Calculated properties

compound	space group	system	theory	remark	formation energy [eV]
tetragonal Ga₂AsP	P4̄m2	neutral V_Ga (next to 4 P), 32-atom cell, from the pure elements	RPBE	doubtful: it includes the strain energy of another functional's geometry	3.80